Calculated properties

We ran r2SCAN+rVV10 on the etch step (*O)3Si(CF3) + HF(g) + H2O(g) → (*O)2SiF(CF3) + *OH + H2O(g) (HF breaking the Si-O back bond, with H2O as the proton's relay) on α-cristobalite SiO2(101) with 4.9 single silanols per nm² (1.63 nm² cell) (remark: this method missed its lab check on barriers; a lower path may exist; the saddle may be that of another motion) and found that its intrinsic activation barrier (referenced to the adsorbed reactants) is 1.52 eV and its TS energy relative to isolated reactants is 0.12 eV.

We ran ωB97M-V/SMD//B3LYP-D4 on the reaction Sn(OH)<sub>3</sub>-OSn(OH)<sub>2</sub>CH<sub>3</sub> + H<sub>3</sub>PO<sub>4</sub> (aqueous Sn–O cleavage, tin-oxo resist cluster model) (explicit solvation by 3 further H2O, 1 mol dm⁻³ etchant, mechanism in which the metal first coordinates the new ligand) (remark: this method missed its lab check; no saddle was found, so a constrained structure stands in for it; includes the metal's uptake of water; the metal may hold too few waters; forms with a further bridge, which can be much lower, were left out) and found that its second-step (Sn–O bond scission) transition-state electronic energy relative to the reactants at infinite separation is -131.3 kJ/mol.

We ran RPBE ΔSCF on r2SCAN+rVV10 geometries on a surface Co atom (bonded to 7 Si, and to S of the adsorbate; 0.3 Å below the adsorbate-free surface's top heavy atom) beside intact adsorbed EtSH on adsorbate-free (111) surface of CoSi<sub>2</sub> with Si/Co/Si as its top three atomic layers (at a coverage of 0.91/nm²) (remark: its lab check passed, but had no case like this; its calibration, in a metal, may not carry over) and found that its Co 2p3/2 core-level binding energy relative to E<sub>F</sub> (calibrated against one experimental peak) is 778.46 eV.

When gaseous ScCl2(NHMe) (name: dichloro(methylamido)scandium) is calculated with ωB97M-V without VV10//ωB97X-D3(BJ) (remark: not checked against measurements), the mean static electronic polarizability ⟨α⟩ is 12.6 Å³.

When a Ga atom (bonded to 4 O; to 5 O without the defect; 3.81 Å from the defect) at an O vacancy holding one H (charge -1; as H on metal; the missing O was bonded to 1 In and 2 Ga; nearest metals Ga at 1.6 Å, In at 2.3 Å, Ga at 2.6 Å, Zn at 3.5 Å and Ga at 3.5 Å) in low-density a-InGaZnO<sub>4</sub> (ρ = 5.53 g/cm³) is calculated with LAK on r2SCAN geometries (remark: such values missed their lab check; a learned potential made the glass; metals trap two of the electrons, and in HSE06 such forms are almost never as stable as charge +1; includes a lasting rearrangement of the glass), the ⁷¹Ga QCC (C_Q) is -16.8 MHz.

We ran RPBE + a Boltzmann size-effect model on CaCu5-type SrCu<sub>5</sub> (grain-boundary-free, perfectly rough surfaces (p = 0), orientationally averaged) (remark: not checked against measurements; its bulk resistivity comes from a calculation that missed its lab check) and found that its line resistivity at 295 K (5 nm CD, aspect ratio 1) is 37.3 uOhm cm, its line resistivity at 295 K (10 nm CD, aspect ratio 1) is 24.0 uOhm cm, its line resistivity at 295 K (20 nm CD, aspect ratio 1) is 17.1 uOhm cm and its line resistivity at 295 K (50 nm CD, aspect ratio 1) is 13.0 uOhm cm.

We ran PBE0-D3(BJ)//ωB97X-D3(BJ) on ScF<sub>2</sub>⁻ formation by electron attachment to gas-phase ScF<sub>3</sub> with loss of a neutral fluorine atom (remark: not checked against measurements) and found that its thermochemical onset at 0 K is 5.61 eV.

We ran r2SCAN+rVV10 on rev-vdW-DF2 geometries on an ordered monolayer of the thiol C18H38S (R-SH → RS* + ½ H2, R = octadecyl) on Rh(111) (clean surface) (surface density 5.36 molecules per nm², 1 in each cell) (remark: this kind of calculation missed its lab check; such changes were mostly too negative) and found that its ΔΦ is -1.95 eV.

We ran RPBE//rev-vdW-DF2 on the reaction Ru(chd)(CO)* → Ru(CO)* + chd* on Ru(0001) (chd: 1,3-cyclohexadiene) (remark: this method puts whole depositions too far uphill) and found that its energy change of the surface reaction, each species adsorbed on its own is -0.10 eV.

When the CH<sub>2</sub>CHC(O)CHCHCCH adsorbate on Mo(110) is calculated with detailed balance with unit sticking on r2SCAN+rVV10//rev-vdW-DF2 (remark: the same calculation in rev-vdW-DF2 missed its lab check on binding energies), the log10 k<sub>des</sub>(200 °C) in s⁻¹ is -63.8, the log10 k<sub>des</sub>(300 °C) in s⁻¹ is -48.9 and the log10 k<sub>des</sub>(400 °C) in s⁻¹ is -38.5.

We ran RPBE on P substituting for Si at the coincidence interface of tetragonal MoSi2(110) with Si-terminated 3C-SiC(111) (one solute atom per 0.71 nm², matched at 4:9 surface cells, rotated by 0.1°, SiC strained by -2% and -2.3%) (remark: not checked against measurements; an idealized interface, with no sites tried inside the SiC) and found that its segregation energy at the most stable site, relative to a substitutional site in bulk MoSi<sub>2</sub> (negative = favorable segregation) is -0.64 eV.

We ran ωB97M-V//ωB97X-D3(BJ) on the gas-phase dissociation Hf(NH2)(NMe2)2 → Hf(NH2)(NMe2) + NMe2 (remark: not checked against measurements) and found that its bond dissociation energy D_0 is 3.69 eV.